Calculated properties

1. bixbyite In2O3 (Ia-3), Mg(In) center, charge +1, spin 1, on the In site with 6 O at a mean 2.19 Å, about C1 symmetry, nucleus: In with 5 O at 2.08 to 2.20 Å, 2.53 Å from the atom with the most spin: DD-PBE0 on HSE06 geometries (remark: a lower, rearranged state exists; the isotropic part lacks core polarization) isotropic hyperfine coupling constant a_iso for ¹¹⁵In -129 MHz, ¹¹⁵In dipolar hyperfine coupling T (A∥ = A_iso + 2T) 1.33 MHz